DFT results

## tetragonal LaBi2O4F (space group P4/mmm, tetragonal)
r2SCAN results
magnitude of CQ(Bi): 267 MHz
maximum bismuth nuclear quadrupole resonance (NQR) frequency: 44.5 MHz
Vzz at the O nucleus: -7.73 ×10²¹ V/m²
(Vxx − Vyy)/Vzz at the O site: 0.99
magnitude of CQ(O): 4.79 MHz
maximum oxygen nuclear quadrupole resonance (NQR) frequency: 1.27 MHz

## Ca2ZnCrN4 (space group Pmn21)
r2SCAN results
zinc 3d occupation number per atom: 9.9
DOS-weighted average of E − E_VBM over occupied Zn 3d states: -6.31 eV
chromium 3d occupation number per atom: 4.2
DOS-weighted average of E − E_VBM over occupied Cr 3d states: -3.59 eV
nitrogen 2p occupation number per atom: 4.4
DOS-weighted average of E − E_VBM over occupied N 2p states: -2.45 eV